Computed values

Compound & Symmetry & Case & Theory & Change in volume [%] \\
\hline
NiMo$_6$S$_8$ & R$\bar{3}$ & at 12 GPa & DFT-PBEsol & -9.711 \\